Computed values

formula  space group  case  experiment  theory  remark  result
amorphous Si<sub>3</sub>N<sub>4</sub>, surface groups: 4.3 NH<sub>2</sub>/nm² + 4.3 NH/nm²  -  reaction [C2H3O2]* + Hf(OiPr)4 → OiPr* + [C2H3O2]Hf(OiPr)3 (Hf(OiPr)4 = tetraisopropoxohafnium) at a full inhibitor layer of acetic acid (bound by AcOH + NH2* → C2H3O2* + NH3; 4.3 per nm²), 1.16 nm² slab cell, gas phase at 10 Pa  -  transition-state theory on optB88-vdW//r2SCAN+rVV10  not checked against measurements; crowded by its periodic images; its edge-sharing tetrahedra may be unusually reactive; one patch of a glass that a learned potential made; the slab has a lower form; with estimated vibrations  common logarithm of the forward reaction rate coefficient (per second, from the adsorbed state) at 250 °C -11.8
bcc niobium metal  -  antimony on a lattice site (SbNb)  -  r2SCAN  the same calculation in PBEsol missed its lab check  relaxation volume 2.5 Å^3; dE_f/dε for biaxial strain in the (110) plane, tension positive -13 meV/%; formation energy change per unit tensile strain under [100] uniaxial stress -8 meV/%
oxidation of the Ge–Te bond in the GeTe cluster model GeH<sub>2</sub>(OH)-TeGeH<sub>3</sub> by Br<sub>2</sub> in aqueous solution  -  stepwise oxidative pathway, 1 M etchant, 3 added explicit waters  -  r2SCAN-D4/SMD//B3LYP-D4  this method missed its lab check  free energy of the pre-reaction complex with respect to the isolated reactants at 25 °C 11.3 kJ/mol; G(intermediate) − G(separated reactants) with the bond still intact at 25 °C -74.0 kJ/mol; ΔG of the product complex vs. separated reactants (25 °C) -152.0 kJ/mol
scission of SiH<sub>2</sub>N(CH<sub>3</sub>)<sub>2</sub>* into SiHN(CH<sub>3</sub>)<sub>2</sub>* and H* on the (011) face of PtSi terminated by Si (axes b < a < c)  -  -  -  rev-vdW-DF2  -  r(Si···H) of the scissile bond in the transition structure 2.42 angstrom; magnitude of the imaginary vibrational wavenumber at the saddle point, slab kept rigid 209 cm⁻¹; net Bader charge of the adsorbate at the transition state -0.36 e; ZPE correction to E<sub>a</sub>,fwd -0.09 eV
CCHCC(ads) → CHC(ads) + C2(ads) on Ir(211)  -  -  -  harmonic transition-state theory on r2SCAN+rVV10//rev-vdW-DF2  the same calculation in rev-vdW-DF2 missed its lab check on barriers  log10 of the rate constant of the forward reaction in s⁻¹ at 200 °C 2.4; log10 of the rate constant of the forward reaction in s⁻¹ at 300 °C 4.4; log10 of the rate constant of the forward reaction in s⁻¹ at 400 °C 5.8; log10 of the backward rate constant in site⁻¹ s⁻¹ at 300 °C and unit coverages -5.4
gas-phase reaction GeBr<sub>4</sub>⁻ → GeBr<sub>3</sub>⁻ + Br  -  -  -  ωB97M-V//ωB97X-D3(BJ)  not checked against measurements  dissociation energy D_0 1.37 eV
IGZO  P2/m, No. 10  fluorine-fluorine pair (F<sub>O</sub>–F<sub>i</sub>), Ga and Zn ordered in rows, charge +1, spin 1/2, on the O site with 2 Ga and 2 Zn at a mean 1.99 Å, about C1 symmetry, nucleus: In with 6 O at 2.16 to 2.23 Å, 5.15 Å from the atom with the most spin  -  r2SCAN on HSE06 geometries  the isotropic part lacks core polarization  Fermi contact hyperfine parameter a of ¹¹⁵In -9.78 MHz; axial component of the ¹¹⁵In hyperfine tensor, (A∥ − a<sub>iso</sub>)/2 -0.18 MHz
reaction of Ta(O)(OH)<sub>2</sub>(NHTa(O)(OH)<sub>2</sub>) with HF in water to yield Ta(O)(OH)<sub>2</sub>(NH<sub>2</sub>) and Ta(O)F(OH)<sub>2</sub>  -  non-ionized species at 1 mol·L⁻¹ in pure water, solvent not modeled explicitly  -  DLPNO-CCSD(T)/CBS//B3LYP-D4 plus ωB97M-V/SMD solvation  checked against only a few measurements; the continuum hydrates HF too weakly  G(products) − G(reactants) at 25 °C -83.6 kJ/mol
gas-phase reaction Al(CH3)ClF → AlClF + CH3  -  -  -  a collision-limit estimate on r2SCAN-D4//PBE0-D3(BJ) with Lindemann falloff  not checked against measurements  log10 of an upper bound on the rate constant in s⁻¹ at 300 °C, in 100 Pa of N<sub>2</sub> -12.5
t-phase ZrO<sub>2</sub> (space group P42/nmc) with 6.25 cation% Ge  -  epitaxially strained to the (001) plane of the polar phase at +1% biaxial strain, in its own lowest-energy orientation, single Zr<sub>30</sub>Ge<sub>2</sub>O<sub>64</sub> SQS  -  HSE06 on r2SCAN+rVV10 geometries  not checked against measurements; the tetragonal cell is distorted, and is tetragonal only on average  highest occupied level relative to that of the polar Pca2_1 film, aligned at the anions -0.13 eV; conduction band minimum relative to that of the polar Pca21 film (aligned at the anions) 0.29 eV
Ni<sub>7</sub>Lu<sub>3</sub>B<sub>2</sub>  P6<sub>3</sub>/mmc, No. 194  -  a = 5.015, c = 14.18 Å (298 K)  r2SCAN  -  unit-cell parameter a 4.973 angstrom; lattice parameter c 14.083 angstrom
clean Si(001)-2×1, calculated in a cell of four dimers  -  neutral C atom on Si's site, 1.18 nm² cell  -  HSE06-D3(BJ)//r2SCAN+rVV10  its electronic state is in doubt; its k-points omit Γ, so the gap may be too wide  computed gap of the thin slab with its surface states (with C in the second atomic layer) 0.60 eV; highest occupied level of the slab (with C in the second atomic layer, relative to vacuum) -5.39 eV; lowest unoccupied level of the slab (with C in the second atomic layer, relative to vacuum) -4.79 eV
amorphous indium gallium zinc oxide with an atomic ratio of In:Ga:Zn = 1:2:1  -  O atom (bonded to 2 Ga and 2 Zn at 1.89 to 2.17 Å), pristine, quenched model 3  -  r2SCAN with semicore states  such values missed their lab check; a learned potential made the glass  ¹⁷O quadrupolar coupling constant C_Q 4.36 MHz
cubic scandia  -  hydrogen interstitial (H<sub>i</sub>), most favourable atomic arrangement for each defect charge  -  r2SCAN  not checked against measurements  lowest principal value of the elastic dipole tensor for q = +1, E<sub>F</sub> = E<sub>VBM</sub> (positive = expansive) 0.9 eV; elastic dipole P<sub>mid</sub> (intermediate eigenvalue, positive for outward expansion of the crystal), charge +1, E<sub>F</sub> = VBM 2.8 eV; largest eigenvalue of the defect force-dipole tensor at charge +1, with the Fermi level at the valence band edge (positive when the defect expands the lattice) 5.0 eV
amorphous indium-zinc oxide (2:1 In:Zn)  -  O atom (bonded to 2 In and 2 Zn; 3.87 Å from the defect) at an O vacancy holding one H (charge +1; as H on metal; the missing O was bonded to 3 In and 1 Zn; nearest metals Zn at 2.2 Å, In at 2.2 Å, In at 2.3 Å, In at 2.3 Å and Zn at 3.4 Å)  -  LAK on r2SCAN geometries  such values missed their lab check; a learned potential made the glass  ¹⁷O quadrupolar coupling constant C_Q 1.81 MHz
La2Te5  Cmcm  r2SCAN structure, axes a < c < b  -  LAK  without dispersion, so weakly bound layers or chains may lie too far apart  average Fermi velocity 14.8 ×10⁵ m/s
antipolar orthorhombic (Pbca) HfO2 with Ti on 6.25% of the cation sites  -  clamped to the polar phase's (111) plane at +2% biaxial strain, in its own lowest orientation, one quasi-random Hf30Ti2O64 cell  -  LDA  not checked against measurements  energy referenced to the polar Pca21 film -3.4 meV per formula unit
amorphous form of In<sub>2</sub>O<sub>3</sub>  -  O atom (bonded to 4 In at 2.06 to 2.18 Å), pristine, quenched model 2  -  r2SCAN with semicore states  such values missed their lab check; a learned potential made the glass  ¹⁷O quadrupolar coupling constant C_Q 1.50 MHz
arsenic-doped 2H-WS<sub>2</sub> (P63/mmc) at a doping level of 3.7×10²⁰ atoms/cm³ (1% S-site substitution)  -  layered bulk crystal, periodically repeated neutral dopants, lattice parameters fixed at the undoped r2SCAN+rVV10 values  -  r2SCAN on r2SCAN+rVV10 geometries  the same calculation in HSE06 missed its lab check  spin-orbit-induced change in the Drude effective mass of the dopant-free host with the same number of holes in rigid bands 0.0 %
unsupported r-HfO<sub>2</sub>(111) film (R3, 5 cation layers)  -  indexed on a 5.1 × 5.1 × 5.1 Å cell, in-plane lattice relaxed, with areas as cut, bare, faces named by its polarization as cut  -  r2SCAN+rVV10  not checked against measurements; the film left that phase as it relaxed, and what it became depends on the search  average bond length in cation layer 1 from the positive polar surface 2.104 angstrom; average bond length in cation layer 2 from the positive polar surface 2.115 angstrom; average bond length in cation layer 3 from the positive polar surface 2.115 angstrom; average bond length in cation layer 4 from the positive polar surface 2.116 angstrom; average bond length in cation layer 5 from the positive polar surface 2.098 angstrom
gas-phase dissociative ionization e⁻ + Et2S → CH3CH2SCH2CH2 + H⁺ + 2 e⁻  -  parent molecule: diethyl sulfide  -  CCSD(T)//ωB97X-D3(BJ)  not checked against measurements  reaction threshold energy from thermochemistry at 0 K 17.85 eV
rutile TiO2 with 1 Er for Ti and 1 F for O in 8 formula units  -  lowest arrangement found, stress-free, space group Cm, the ideal rutile cell's axes a ≤ b, single domain at 0 K and fixed strain  -  LDA  the same calculation in r2SCAN+rVV10 missed its lab check; seems to include a switch that may be irreversible; the cell is polar, so this may be a frozen ferroelectric's response; undoped rutile TiO2 comes out much too soft  effective k value along b over ±1 MV/cm 136; field-induced polarization at 1 MV/cm along the b axis, for the stiffer field polarity 9.19 μC/cm²; charged energy density for a b-axis field of 1 MV/cm with the dielectrically stiffer polarity 4.40 J/cm³; induced polarization along b at 1 MV/cm for the field polarity with the larger response 14.67 μC/cm²; stored energy density ∫E dP from 0 to 1 MV/cm along b, on the softer side of the P–E curve 2.01 J/cm³
B20 ruthenium monosilicide  -  boron on the silicon site (BSi)  -  DD-RSH-CAM + a hydrogenic model with r2SCAN's band mass  an unsure finite-size correction; a level near a band edge may be too shallow; spin-orbit coupling matters here, and is left out; this method missed its lab check  acceptor level (-1/0) above E<sub>v</sub> 0.00 eV; acceptor level (-1/0) below E<sub>c</sub> 0.47 eV
beta-gallium(III) oxide  -  boron on the gallium site (BGa), 4i Wyckoff site, 4 O neighbours, mean distance 1.85 Å  -  r2SCAN  -  nearest-neighbor B-O distance (charge state +1) 1.48 angstrom; displacement of B from the lattice site in charge state +1 0.18 angstrom; nearest-neighbor B-O distance (charge state 0) 1.39 angstrom; displacement of B from the lattice site in charge state 0 0.52 angstrom